Calculated properties

* vacuum-separated ZrO2 (100) slab containing 8 cation planes and constructed from the non-centrosymmetric orthorhombic structure (space group Pca2_1), polar axis ∥ c, uncapped, with in-plane lattice relaxation, areas quoted as cut: r2SCAN+rVV10 (remark: not checked against measurements; the film left that phase as it relaxed, and what it became depends on the search) lower principal in-plane strain from the bulk's lattice (positive if tensile) -5.31 %, higher principal in-plane strain from the bulk's lattice (positive if tensile) 6.81 %, energy gained by relaxing the in-plane lattice 67.4 meV per cation
* α-cristobalite SiO2(101) with 4.9 single silanols per nm², reaction B-O-H* + Hf(NMe2)4 → B-O-Hf(NMe2)3* + HNMe2 (next cycle's ligand exchange; following O-H* + BCl3 → O-BCl2* + HCl and then O-BCl2* + H2O → O-BCl(OH)* + HCl and then O-BCl(OH)* + H2O → O-B(OH)2* + HCl; the grafted B is bonded to one O of the surface), 1.63 nm² cell: transition-state theory on rev-vdW-DF2//r2SCAN+rVV10 (remark: r2SCAN+rVV10 missed its lab check on barriers; a lower path may exist; the products lie above the transition state) log10[k(100 °C)/s⁻¹], starting from the adsorbed state 7.0, log10[k(200 °C)/s⁻¹], starting from the adsorbed state 8.2, log10[k(300 °C)/s⁻¹], starting from the adsorbed state 8.9, log10[k(400 °C)/s⁻¹], starting from the adsorbed state 9.5
* interstitial N at the (113) twin boundary in C54 TiSi2, most stable interstitial site, one solute atom per 0.72 nm², with a the shortest axis and c the longest: r2SCAN meta-GGA (remark: not checked against measurements) segregation energy referenced to an interstitial site in bulk TiSi2 (negative values favor segregation) -1.83 eV
* a-HfO2 with an OH site density of 6.7 sites/nm², reaction O-H* + HfCp2Me2 → O-Hf(C5H5)Me2* + CpH (HfCp2Me2 = bis(cyclopentadienyl)dimethylhafnium) at a full inhibitor layer of bis(dimethylamino)dimethylsilane (bound by SiMe2(NMe2)2 + H* → SiC4H12N* + C2H7N; 1.7 per nm²), less one molecule per cell,, lateral cell area: 1.19 nm²: optB88-vdW//r2SCAN+rVV10 (remark: not checked against measurements; includes a rearrangement of the surface; one patch of a glass that a learned potential made) ΔE, separated reactants → adsorbed products -1.16 eV
* anatase TiO2, oxygen-site nitrogen complexed with hydrogen in an interstitial position, charge +1, spin 1/2, about Cs symmetry, nucleus: O with 3 Ti at 1.92 to 2.05 Å, 2.55 Å from the atom with the most spin, mean of 2 alike: r2SCAN on HSE06 geometries (remark: this charge is never the stable one) ¹⁷O quadrupolar coupling constant CQ 1.74 MHz, net unpaired spin inside the atomic Voronoi polyhedron 0.056 electrons
* tetragonal MgF2, fluorine-site chlorine: G0W0@r2SCAN + r2SCAN relaxation energies (remark: an unsure finite-size correction; the carriers may be the host's own; a charge may not be stable; the host's gap may be too narrow; not converged with the cell's size; not checked against measurements) (2+/+) defect level above the top of the valence band 2.14 eV
* clean Cu(111), surface Cu atom (bonded to H and 9 Cu; 0.1 Å above the adsorbate-free surface's top heavy atom) beside intact adsorbed SiH(NMe2)3, adsorption density 1.14 nm⁻²: r2SCAN on r2SCAN+rVV10 geometries ground-state Bader charge of Cu 0.04 e, Cu Bader charge (core-hole state, incl. hole charge) 0.55 e
* SiN:H (amorphous, H content 20 at.%, model Si44N62H26), reaction Si-H + CH3OH → Si-OCH3 + H2 of one molecule with one Si-H bond, at one 1.48 Å bond picked as typical, with the attacked Si bonded to 1 H and 3 N, and the leaving H to 1 Si, at the transition state: r2SCAN+rVV10 (remark: the glass is a bond-switching model) partial charge of the attacked silicon from Bader analysis 3.05 e, Bader charge on the leaving H atom -0.43 e, q_Bader(O of the molecule) -1.29 e, net atomic charge of the transferred H from Bader analysis 0.34 e